orthorhombic FrCdCmTe3 [Cmcm]
functional: r2SCAN+rVV10
formation enthalpy: -1.23 eV per atom

triclinic C11H12O2 [P-1]
functional: r2SCAN+rVV10
formation enthalpy: -0.24 eV per atom

monoclinic Cs3LaAc2O6 [C2/m]
functional: r2SCAN
formation enthalpy: -2.75 eV per atom

SrCa4S5 [C2/m]
functional: r2SCAN
formation enthalpy: -2.45 eV per atom

NH4GdP4O12 [C2/c]
functional: r2SCAN
formation enthalpy: -2.15 eV per atom

tetragonal YFe4Zn8 [I4/mmm]
functional: r2SCAN
formation enthalpy: -0.09 eV per atom

orthorhombic OsNF3 [Cmcm]
functional: r2SCAN+rVV10
formation enthalpy: -1.39 eV per atom

orthorhombic Mg3Pt2In [Cmmm]
functional: r2SCAN
formation enthalpy: -0.61 eV per atom

tetragonal K2PtBr4 [P4/mmm]
functional: r2SCAN+rVV10
formation enthalpy: -1.27 eV per atom
expt.: formation enthalpy -923.4 kJ/mol, or -1.367 eV/atom

tetragonal FeCoPd6 [P4/mmm]
functional: r2SCAN
formation enthalpy: -0.07 eV per atom

Ca2AgAu4Ga3 [P-4m2]
functional: r2SCAN
formation enthalpy: -0.54 eV per atom

tetragonal Y5Zn2Ga [I4/mcm]
functional: r2SCAN
formation enthalpy: -0.38 eV per atom

rhombohedral Li2CaCdCl6 [R3]
functional: r2SCAN
formation enthalpy: -2.04 eV per atom

rhombohedral Ca4In2Ga [R-3m]
functional: r2SCAN
formation enthalpy: -0.43 eV per atom

orthorhombic Sc8Fe2Zn [Imm2]
functional: r2SCAN
formation enthalpy: -0.05 eV per atom

monoclinic La3U2Tc4 [C2/m]
functional: r2SCAN
formation enthalpy: -0.13 eV per atom

Pt4Cu2Ga [P1]
functional: r2SCAN
formation enthalpy: -0.29 eV per atom

C8H8N8S2Zn [P-1]
functional: r2SCAN+rVV10
formation enthalpy: -0.02 eV per atom

trigonal HfVI6 [P-31m]
functional: r2SCAN+U+rVV10
formation enthalpy: -0.93 eV per atom

tetragonal NpOCl4 [I4/m]
functional: r2SCAN+rVV10
formation enthalpy: -1.94 eV per atom

cubic Ti2FeRu [Fm-3m]
functional: r2SCAN
formation enthalpy: -0.51 eV per atom

orthorhombic TiV2Ga [Cmcm]
functional: r2SCAN
formation enthalpy: -0.27 eV per atom

orthorhombic Gd3MoO7 [P212121]
functional: r2SCAN+U
formation enthalpy: -3.31 eV per atom

cubic Co3GaC [Pm-3m]
functional: r2SCAN
formation enthalpy: 0.03 eV per atom

MnS2 [Fd-3m]
functional: r2SCAN
formation enthalpy: -0.77 eV per atom
expt.: MnS2 (hauserite, Pa-3): formation enthalpy -223.8 kJ/mol, or -0.7732 eV/atom (298.15 K)

KPrTiO4 [P4/nmm]
functional: r2SCAN
formation enthalpy: -3.22 eV per atom

monoclinic Ba3Cu2Au4 [C2/m]
functional: r2SCAN
formation enthalpy: -0.59 eV per atom

sanguite (KCuCl3) [P21/c]
functional: r2SCAN+rVV10
formation enthalpy: -1.40 eV per atom
expt.: formation enthalpy -667 kJ/mol (single crystal, 298.15 K)

monoclinic AgCuMnCl6 [C2/c]
functional: r2SCAN+U
formation enthalpy: -0.94 eV per atom

tetragonal Sr2Ag4Ga3Al [P-4m2]
functional: r2SCAN
formation enthalpy: -0.30 eV per atom

monoclinic RbLiSiAs2 [C2/m]
functional: r2SCAN+rVV10
formation enthalpy: -0.55 eV per atom

monoclinic Mg2ZrNb3N6 [C2/m]
functional: r2SCAN
formation enthalpy: -1.39 eV per atom